Computed values

| Formula | System | Functional | Remark | Result |
|---|---|---|---|---|
| free-standing (100) slab of tetragonal (P42/nmc) ZrO2 with 8 cation layers | hkl in the 3.6 × 3.6 × 5.2 Å cell setting, NH-for-O substitution at 3 per 37 Å² on each face | r2SCAN+rVV10 | not checked against measurements; it may have no barrier to the lower form; rough, as the bare film leaves this phase; only metastable | reaction energy relative to the bare film per O replaced by NH, with NH3 consumed and H2O released (negative if favorable) 1.117 eV |
| a free-standing (100) film of 8 cation layers cut from tetragonal (P42/nmc) HfO2 | indexed on a 3.6 × 3.6 × 5.2 Å cell, with 1 × (O replaced by 2 Cl) on each face per 37 Å² cell | one-shot HSE06 on r2SCAN+rVV10 orbitals and geometries | not checked against measurements; it may have no barrier to the lower form; rough, as the bare film leaves this phase; only metastable | oxygen-to-chlorine substitution energy of the bare film per O replaced by 2 Cl (reactant HCl, byproduct H2O, negative if favorable) -1.656 eV |
| Pca2_1 Hf0.5Zr0.5O2 (001) slab in vacuum (2 cation layers) | c-axis polarization, plane-by-plane Hf/Zr alternation, 1 extra F⁻ on the + surface and as many F in place of O on the − surface per 26 Å² cell | LDA on r2SCAN+rVV10 geometries | not checked against measurements; it may have no barrier to the lower form; rough, as the bare film leaves this phase; only metastable | energy of reaction of HF with the clean slab to give surface charges and H2O, per charge pair (negative if downhill) -1.830 eV |